| Crystal | Space group | Case | Method | Result |
|---|---|---|---|---|
| CoCuBaF₆(100) slab | C2 | film thickness 11.2 Å | HSE06 | ionization potential 7.06 eV |
| Hf4AlP | P4/mcc | (101) surface, 4.1 Å film | HSE06 | work function 3.76 eV |